Calculated properties

r2SCAN run on TaSi2 (space group P6222), free-standing 0.82 nm diameter [10-10] nanowire, 30 atoms per repeat, as Ta10Si20 finished: average bond length change upon relaxation from the ideal cut = -1.5 %, maximum internuclear distance across the wire = 7.0 Å